Computed values

## AlFeLa₂C (P4/mmm)
DFT-PBEsol results
net magnetic moment μ: 0.1 Bohr magnetons per atom

## GdBaO₂ (C2/m)
BEEF-vdW results
net magnetic moment μ: 1.7 Bohr magnetons per atom